Calculated properties

With r²SCAN+D4, we obtain for Bi4As2Se3 (P-3m1) a bulk modulus of 39 GPa. With DFT-r2SCAN, we obtain for tetragonal Cu2ThGe2 (#139) a volume of 18 Å³/atom. Calculations on tetragonal PtW (201) (#123) with DFT-r2SCAN yield a surface energy of 2.7 J/m2. Calculations on Pd2Se (Pnma) with r²SCAN+rVV10 yield a shear modulus of 20 GPa and a Young's modulus of 58 GPa. Calculations on orthorhombic Sc2Ba2O5 (#55) with HSE06 with spin-orbit coupling where it matters, over all directions yield a mean electron effective mass of 1.09 m_e. Calculations on cubic NiSr6Na2 (331) (#225) (spin-paired calculation) with DFT-r2SCAN (remark: perhaps lowered by a distortion) yield a surface energy of 0.3 J/m2. With r²SCAN+U, we obtain for rhombohedral NiMgO2 (#166) a net magnetic moment of 0.0 μB/atom. With DFT-r2SCAN, we obtain for orthorhombic CuNiY (010) (#63) (spin-paired calculation) a surface energy of 1.5 J/m2. Calculations on orthorhombic SmCsGeSe4 (#19) with HSEsol yield a formation energy of -1.3 eV/atom. With DFT-r2SCAN, we obtain for tetragonal MgY2Ge2 (#127) a mean energy of a set of vacancies of 2.00 eV. Calculations on a neutral missing C atom in rhombohedral aluminium carbide (#166) with DFT-r2SCAN yield a change of the net moment by a vacancy of 0.00 μB. Calculations on wurtzite indium(III) phosphide (#186) with G0W0 from r²SCAN (with r²SCAN's spin-orbit coupling added) yield a calculated least direct gap by G0W0 with spin-orbit coupling of 1.50 eV and a calculated excess of the least direct gap over the band gap by G0W0 with spin-orbit coupling of 0.00 eV. With DFT-r2SCAN, we obtain for W3Fe3C (Fd-3m) a bulk modulus of 254 GPa. With DFT-r2SCAN, we obtain for cubic ZnCo7Si16 (#225) a shear modulus of 84 GPa and a Young's modulus of 219 GPa. With DFT-r2SCAN, we obtain for tetragonal Al6TaTi (113) (#123) a surface energy of 1.9 J/m2. Calculations on Sm6NpO12 (R-3) with DFT-r2SCAN yield a volume of 15 Å³/atom. Calculations on tetragonal GaTcSi (#139) (pair: Ga Si) with PET-MAD scaled to r²SCAN, in a cluster expansion on structures that the potential relaxed and DFT didn't yield a share of antisites at 1000 K by a learned potential's cluster expansion, scaled to DFT of 0.2 % and an ordering energy by a learned potential's cluster expansion, scaled to DFT of 129 meV per atom. Calculations on monoclinic Nb2Sn3ZnO9 (#8) with DD-r²SCANH with spin-orbit coupling yield a calculated band gap of 3.0 eV. Calculations on CaZrV2O8 (I-4m2) (pair: Ca Zr) with a learned potential yield a cost of the cheapest exchange of two atoms by a learned potential, in cells that it relaxed and DFT didn't of -0.13 eV and a height of the lowest other order in the smallest cells, or in any if it lies clearly below the crystal, by a learned potential, in cells that it relaxed and DFT didn't of -18 meV per atom. With r²SCAN+U, at the ground state's structure, we obtain for monoclinic GdNaI4 (#13) an estimated depth of Ce³⁺'s 5d level below the conduction band of 0.50 eV. With DFT-r2SCAN, we obtain for rhombohedral Rh9Y4Si5 (#166) a formation energy of -1.1 eV/atom. Calculations on Y2CS (R-3m) with r²SCAN+rVV10 yield a formation energy of -1.6 eV/atom. Calculations on sigma-phase Pt4Ta11 (211) with DFT-r2SCAN yield a surface energy of 2.9 J/m2. Calculations on triclinic W12Sc7PtO48 (#1) with DFT-r2SCAN yield a formation energy of -2.6 eV/atom.